First-principles data

Calculations on vacancy-ordered double perovskite K2HfCl6 with GGA-PBEsol yield an incompressibility of 17 GPa. Calculations on TaW (Cmmm) (-4.5% uniaxial strain along [010], other dimensions held) with EAM (force field) (remark: without LO-TO splitting) yield a highest Γ-point phonon frequency of 204 cm^-1. With GGA-PBE, we obtain for BaGe (Cmcm) a DOS within ~0.2 eV of EF of 0.337 states/eV per atom and an average Fermi velocity of 3.610 10⁵ m/s. Calculations on WMoO4 (Cm) (under 3 GPa) with PBE+D3(BJ) yield a reciprocal of the direction-averaged inverse hole effective mass of 0.434 m_e. Calculations on GaAlSb2 (R3m) with GGA-PBE yield an a of 4.403 Å, a c of 21.56 Å, a density of 4.683 g/cm^3 and an average nearest-neighbor distance ⟨dNN⟩ of 2.695 Å. With LDA, we obtain for TaTi5C4Si2 (P-3m1) (+6.75% [1-100]/[11-20] shear strain) a DOS within ~0.4 eV of EF of 0.310 states/eV per atom, a strain energy of 24.37 meV per atom and a σ_shear of 9.906 GPa. With GGA-PBE, we obtain for IrAgCdSn (P21) (+0.8% biaxial strain in the (100) plane) a calculated band gap of 0.0 eV. Calculations on Al3PAs2 (P3m1) with GGA-PBEsol yield an average electron effective mass of 0.32 m_e. With GGA-PBEsol, we obtain for Li5SbO5 (C2/m) (+3% [001] uniaxial strain, lateral dimensions fixed) an average electron effective mass of 0.53 m_e. With PET-OMat-S (machine-learned potential), we obtain for HfPtNi2Si4 (Pm) a lowest ω_opt(Γ) (< 0 if imaginary) of 88.56 cm^-1. Calculations on SnSi7C8 (P3m1) with PET-MAD-S 1.6 (machine-learned potential) yield a ΔHf of -0.1 eV per atom. Calculations on CaPb3 (Pm-3m) (at the lattice parameters of LaPb3) with LDA yield a longitudinal wave velocity of the polycrystalline aggregate of 2.599 km s⁻¹, a speed of sound (shear waves, polycrystal) of 1.370 km s⁻¹ and a Debye temperature ΘD from the average sound velocity of 150.0 K. Calculations on V2H (C2/m) (+3% biaxial strain in the (001) plane) with PET-OMAD-S (machine-learned potential) yield a strain energy of 11.97 meV per atom and an average in-plane normal stress (+ tensile, − compressive) of 6.954 GPa. Calculations on 1T-HfS2 (P-3m1) with HSE06@PBE yield a calculated band gap of 1.7 eV. As measured, it has a band gap of 2.0 eV (indirect). With r²SCAN, we obtain for MgHg3O4 (Pm) a ΔHf of -0.9 eV per atom. With GGA-PBE, we obtain for HfSi2N4 (Cc) an average electron effective mass of 0.48 m_e. Calculations on Sc2Ge2Te5 (P-3m1) (-4.5% [1-100] uniaxial strain) with rev-vdW-DF2 yield an a of 4.041 Å, a c of 17.28 Å, a density of 5.775 g/cm^3, an average nearest-neighbor distance ⟨dNN⟩ of 2.884 Å, a minimum first-shell coordination distance d_min of Te of 2.816 Å and a maximum first-shell bond length around tellurium of 3.067 Å. Calculations on TaGe2 (I4/mmm) (+3% [100] uniaxial strain, lateral dimensions fixed) with LDA (VWN) yield a DOS within ~0.2 eV of EF of 0.282 states/eV per atom and an average Fermi velocity of 7.739 10⁵ m/s. With GW (G₀W₀@PBE), we obtain for B2PN (P-4m2) a calculated band gap of 1.3 eV. Calculations on Ti2NbCP2 (P3m1) with SevenNet-l3i5 (machine-learned potential) yield an incompressibility of 163 GPa. With PW91, we obtain for CaAl2HfO6 (Imm2) (under 6 GPa) a calculated band gap of 4.2 eV. Calculations on Al4TeSe2S (P3m1) (at the lattice parameters of Ga4TeSe2S) with PBE+D3(BJ) yield a c13 of 14.47 GPa, a c33 of 47.32 GPa, a c44 of 12.70 GPa and an isotropic Poisson ratio (VRH) of 0.249. With PBE+U, we obtain for Rb2Na3FeO4 (Ibam) a ΔHf of -1.6 eV per atom. Calculations on Cu2CdSnO4 (C2/m) (biaxially strained by +1.5% in the (001) plane) with r²SCAN yield a maximum first-shell bond length around tin of 2.140 Å and a strain along the (001) plane normal of -1.614 %. Calculations on CsCdI2Br (Pmmm) (+1.2% [010] uniaxial strain) with LDA yield an average volume per atom of 37 A^3/atom. With HSE06@PBE, we obtain for K2ReCl3Br3 (R3m) a maximum site-projected spin moment of 2.204 Bohr magnetons. Calculations on GeSi3 (P-4m2) with GGA-PBEsol yield a lowest ω_opt(Γ) (< 0 if imaginary) of 115.5 cm^-1. With vdW-DF-cx, we obtain for Mo2PTe2 (R-3m) a DOS within ~0.2 eV of EF of 1.047 states/eV per atom, a spin polarisation near the Fermi level of 16.76 % and a maximum site-projected spin moment of 0.153 Bohr magnetons. Calculations on Al6N5As (Cm) with revTPSS yield a DOS within ~0.4 eV of EF of 0.017 states/eV per atom. With GGA-PBEsol, we obtain for Zn2GaAl3O8 (Cm) (remark: doubtful) a reciprocal of the direction-averaged inverse hole effective mass of 1.447 m_e. With PBE+D2, we obtain for C (R-3m) (+0.8% biaxial strain in the (0001) plane) a calculated band gap of 0.0 eV. Measurements on unstrained C (diamond II, Fd-3m) find a band gap of 5.47 eV. With HSE06@PBE, we obtain for Cd3S2Se (R3) a calculated Eg (direct) of 1.732 eV.